Calculated properties

r2SCAN+rVV10 predicts that RbMnO2 in P21/m has a maximum on-site magnetic moment of 3.13 μB, a spontaneous magnetization of 0.00 T and an energy of the lowest non-ferromagnetic order relative to the ferromagnetic state of -84.6 meV per magnetic atom.
r2SCAN+U predicts that orthorhombic MnLi2Cl4 in Imma, no. 74 has a maximum on-site magnetic moment of 4.49 μB, a spontaneous magnetization of 0.00 T and an energy of the lowest non-ferromagnetic order relative to the ferromagnetic state of -1 meV per magnetic atom.
r²SCAN gives hexagonal Ta5Si3 in P63/mcm a maximum on-site magnetic moment of 0.06 μB, a spontaneous magnetization of 0.03 T, a magnitude of the spin polarization at the Fermi level of 18 % and an energy of the lowest non-ferromagnetic order relative to the ferromagnetic state of 2 meV per magnetic atom.
HSE predicts that VSe in P63/mmc has a maximum on-site magnetic moment of 2.48 μB, a spontaneous magnetization of 0.00 T and an energy of the lowest non-ferromagnetic order relative to the ferromagnetic state of -205 meV per magnetic atom.
r2SCAN+U+rVV10 gives orthorhombic KNiPO4·H2O in Pmn21, no. 31 a maximum on-site magnetic moment of 1.71 μB, a spontaneous magnetization of 0.00 T and an energy of the lowest non-ferromagnetic order relative to the ferromagnetic state of -3 meV per magnetic atom.
r²SCAN predicts that orthorhombic MnU2Si3 in Pmm2, no. 25 has a maximum on-site magnetic moment of 3.00 μB, a spontaneous magnetization of 0.28 T and a magnitude of the spin polarization at the Fermi level of 66 %.
GGA-PBE predicts that cubic VMnK2F6 in Fm-3m, no. 225 has a maximum on-site magnetic moment of 4.12 μB, a spontaneous magnetization of 0.16 T and an energy of the lowest non-ferromagnetic order relative to the ferromagnetic state of -32 meV per magnetic atom.
r²SCAN gives orthorhombic Co2Hf3Si3 in Cmcm, no. 63 (remark: the magnetic order is undecided) a maximum on-site magnetic moment of 0.67 μB, a spontaneous magnetization of 0.13 T, a magnitude of the spin polarization at the Fermi level of 24 % and an energy of the lowest non-ferromagnetic order relative to the ferromagnetic state of 1 meV per magnetic atom.
r²SCAN predicts that K2OsO4 in I4/mmm (remark: the magnetic order is undecided) has a maximum on-site magnetic moment of 0.44 μB, a spontaneous magnetization of 0.15 T, a magnitude of the spin polarization at the Fermi level of 73 % and an energy of the lowest non-ferromagnetic order relative to the ferromagnetic state of 0.0 meV per magnetic atom.
GGA-PBE predicts that Cs5GdTe4 in P-4m2 has a maximum on-site magnetic moment of 6.96 μB, a spontaneous magnetization of 0.13 T and an energy of the lowest non-ferromagnetic order relative to the ferromagnetic state of 0.0 meV per magnetic atom.
As measured, MnSO4 (orthorhombic, Cmcm) has an ordered moment of 4.8 μB (for Mn, 4.2 K). r2SCAN+U gives MnSO4 in Pnma a maximum on-site magnetic moment of 4.24 μB, a spontaneous magnetization of 0.00 T and an energy of the lowest non-ferromagnetic order relative to the ferromagnetic state of -9.1 meV per magnetic atom.
r²SCAN gives tetragonal MoKOF2 in P4/mmm, no. 123 a maximum on-site magnetic moment of 1.42 μB, a spontaneous magnetization of 0.00 T and an energy of the lowest non-ferromagnetic order relative to the ferromagnetic state of -437 meV per magnetic atom.
r²SCAN gives tetragonal Co4Y2Ba2O11 in P4/mmm, no. 123 a maximum on-site magnetic moment of 2.42 μB, a spontaneous magnetization of 0.05 T, a magnitude of the spin polarization at the Fermi level of 95 % and an energy of the lowest non-ferromagnetic order relative to the ferromagnetic state of -103 meV per magnetic atom.
r2SCAN+U gives monoclinic NiFeO5As in C2/m, no. 12 a maximum on-site magnetic moment of 3.82 μB, a spontaneous magnetization of 0.00 T and an energy of the lowest non-ferromagnetic order relative to the ferromagnetic state of -48 meV per magnetic atom.
Experiment gives CaCuO2 (P4/mmm) an ordered moment of 0.51 μB (for Cu). r2SCAN+rVV10 gives CaCuO2 in P4/mmm a maximum on-site magnetic moment of 0.47 μB, a spontaneous magnetization of 0.00 T and an energy of the lowest non-ferromagnetic order relative to the ferromagnetic state of -39.1 meV per magnetic atom.
r2SCAN+rVV10 gives tetragonal AlNiMn2 in P4mm, no. 99 a maximum on-site magnetic moment of 3.73 μB, a spontaneous magnetization of 0.00 T, a magnitude of the spin polarization at the Fermi level of 0.0 % and an energy of the lowest non-ferromagnetic order relative to the ferromagnetic state of -160 meV per magnetic atom.
When Fe2NiO4 (inverse spinel, Fd-3m) is measured, the ordered moment is 4.73 μB (for Fe, octahedral B site, neutron diffraction). When Fe2NiO4 (spinel, Fd-3m) is measured, the saturation magnetisation is 0.34 T (saturation). r2SCAN+U predicts that inverse spinel Fe2NiO4 in Imma, no. 74 has a maximum on-site magnetic moment of 4.00 μB, a spontaneous magnetization of 1.24 T and an energy of the lowest non-ferromagnetic order relative to the ferromagnetic state of -58 meV per magnetic atom.
r²SCAN predicts that trigonal Al2Fe2Ba2H13 in P3m1, no. 156 (remark: the magnetic order is undecided) has a maximum on-site magnetic moment of 0.23 μB, a spontaneous magnetization of 0.06 T and an energy of the lowest non-ferromagnetic order relative to the ferromagnetic state of 0.0 meV per magnetic atom.
r2SCAN+rVV10 gives Ni3SiSe in P21/m (remark: the magnetic order is undecided) a maximum on-site magnetic moment of 0.21 μB, a spontaneous magnetization of 0.08 T, a magnitude of the spin polarization at the Fermi level of 27 % and an energy of the lowest non-ferromagnetic order relative to the ferromagnetic state of 0.0 meV per magnetic atom.
r2SCAN+U gives orthorhombic FeMgCl4 in Fdd2, no. 43 a maximum on-site magnetic moment of 3.63 μB, a spontaneous magnetization of 0.00 T and an energy of the lowest non-ferromagnetic order relative to the ferromagnetic state of -12 meV per magnetic atom.
r2SCAN+rVV10 predicts that trigonal TiBr2 in P-3m1, no. 164 has a maximum on-site magnetic moment of 1.50 μB and a spontaneous magnetization of 0.00 T.
r2SCAN+U predicts that cubic NiLi6Cl8 in Fm-3m, no. 225 has a maximum on-site magnetic moment of 1.68 μB, a spontaneous magnetization of 0.00 T and an energy of the lowest non-ferromagnetic order relative to the ferromagnetic state of -2 meV per magnetic atom.
r²SCAN predicts that tetragonal LuAg2NaF8 in I422, no. 97 has a maximum on-site magnetic moment of 0.58 μB, a spontaneous magnetization of 0.00 T and an energy of the lowest non-ferromagnetic order relative to the ferromagnetic state of -6 meV per magnetic atom.
r2SCAN+U predicts that triclinic HfFeF6 in P-1, no. 2 (remark: the magnetic order is undecided) has a maximum on-site magnetic moment of 3.49 μB, a spontaneous magnetization of 0.38 T and an energy of the lowest non-ferromagnetic order relative to the ferromagnetic state of 0.0 meV per magnetic atom.